According to r2SCAN, the ZnSe(110)–Au interface has an interface energy of 0.91 J/m².
According to HSE06 + spin-orbit coupling, the GaAsSb (68.75% Sb)/GaSb heterojunction grown on GaP0.125Sb0.875(001) has an electron barrier from the first layer into the second of 0.332 eV, a hole barrier from the first layer into the second of -0.154 eV, a computed first layer's gap of 0.484 eV and a computed second layer's gap of 0.661 eV.
At the r2SCAN+rVV10 level, tetragonal CdZnTe2(100) [zincblende (110)] on top of scheelite-type HfGeO4(112) shows a work of separation of 0.81 J/m², a shortest distance across of 1.89 Å and an interface dipole of -0.78 eV.
According to dielectric-dependent PBE0, the a-Y0.9Mg0.1O1.45/4H-SiC interface (remark: a learned potential made the glass) has a computed insulator gap of 5.525 eV.
At the r2SCAN+rVV10 level, a Sb(0001) contact to ML BiOBr shows a unrelaxed work of separation of 0.243 J/m², a spacing of 3.119 Å, a work function of the contact of 4.582 eV and a change of vacuum level on adding the sheet of 0.092 eV.
According to HSE06 + spin-orbit coupling, In0.4375Ga0.5625As0.5P0.5/In0.1875Al0.3125Ga0.5As on InP(001) has an electron barrier from the first layer into the second of 0.195 eV, a hole barrier from the first layer into the second of -0.033 eV, a computed first layer's gap of 0.983 eV and a computed second layer's gap of 1.145 eV.
At the r2SCAN+rVV10 with HSE06 band edges level, I4/mmm Pt2Si(100) on Fm-3m BaS(100) (remark: this method failed a lab check: a barrier's change between two metals on one substrate) shows an electron barrier of 0.87 eV and a hole barrier of 2.19 eV.
According to r2SCAN+rVV10, tetragonal MoSi2(001) on top of orthorhombic ScAlN2(010) [wurtzite (10-10)] (remark: this method failed a lab check: work of separation) has a work of separation of 2.28 J/m².
At the r2SCAN level, the InAs(110)–NbIr interface shows an interface energy of 1.05 J/m².
According to r2SCAN+rVV10, I41/a ZrGeO4(001) on Aea2 Si2CN4(100) has a work of separation of 1.60 J/m², a shortest distance across of 1.65 Å and an interface dipole of -0.58 eV.
At the r2SCAN+rVV10 level, P63/mmc Ti2GaN(0001) on Fd-3m LaRu2(111) shows a work of separation of 3.42 J/m², a shortest distance across of 2.45 Å and a contact potential of 2.84 eV.
According to r2SCAN, the 3C-SiC(100)–VNi2 interface has an interface energy of 1.58 J/m².
At the r2SCAN+rVV10 level, cubic Ge(110) deposited on cubic SiGe(110) (remark: not checked against measurements) shows a valence offset (film less substrate) of 0.36 eV and a conduction offset (film less substrate) of 0.04 eV.
At the r2SCAN+rVV10 with HSE06 band edges level, cubic SrN2O6(100) deposited on orthorhombic Ag2O3(010) shows a valence offset (film less substrate) of -0.71 eV and a conduction offset (film less substrate) of 3.37 eV.
At the r2SCAN level, TiAl2 on AlN(0001) shows an interface energy of 1.77 J/m².
At the r2SCAN+rVV10 level, chalcopyrite MgGeP2(110) deposited on tetragonal AgGaS2(110) (remark: not checked against measurements) shows a valence offset (film less substrate) of 0.22 eV and a conduction offset (film less substrate) of 0.33 eV.
According to r2SCAN+rVV10, cubic BN(100) on top of tetragonal BaTiO3(100) has a work of separation of 2.94 J/m², a shortest distance across of 1.37 Å and an interface dipole of 0.22 eV.
At the r2SCAN+rVV10 with HSE06 band edges level, perovskite GdGaO3(110) deposited on rhombohedral Cs2O(0001) (remark: 4f levels left out) shows a valence offset (film less substrate) of -3.92 eV and a conduction offset (film less substrate) of -0.36 eV.
According to r2SCAN+rVV10 with HSE06 band edges, F-43m AlP(110) on I-42d CuGaS2(110), fit 4 (remark: this method missed its lab check) has a valence offset (film less substrate) of -0.09 eV and a conduction offset (film less substrate) of 0.00 eV.
According to r2SCAN+rVV10, Co(0001) on LiGaO2(010) (β-NaFeO2 structure) (remark: this method failed a lab check: a work of adhesion's change between two substrates) has a work of separation of 1.60 J/m², a work of adhesion (at most twice the metal's surface energy) of 1.60 J/m² and a contact angle of 112 degrees.
According to r2SCAN+rVV10, ferroelectric orthorhombic HfO2(110) on top of rhombohedral ZnTiO3(10-14) has a work of separation of 2.01 J/m², a shortest distance across of 1.85 Å and an interface dipole of -0.88 eV.
At the r2SCAN with hybrid band edges level, the a-La0.5Ti0.5O1.07N0.46/ML MoS2 interface (remark: a learned potential made the glass; this method failed its lab check) shows an electron barrier of 2.257 eV and a hole barrier of -0.528 eV.
According to HSE06 + spin-orbit coupling, Cd0.25Mg0.75S0.5625Te0.4375/Zn0.3125Cd0.6875Se on GaSb(110) has an electron barrier from the first layer into the second of -0.928 eV, a hole barrier from the first layer into the second of -0.003 eV, a computed first layer's gap of 2.319 eV and a computed second layer's gap of 1.389 eV.
According to r2SCAN+rVV10 with HSE06 band edges, cubic Laves phase NdPt2(100) deposited on orthorhombic Ba3P4(110) (remark: this method failed a lab check: a barrier's change between two metals on one substrate; 4f levels left out) has an electron barrier of 0.24 eV and a hole barrier of 0.83 eV.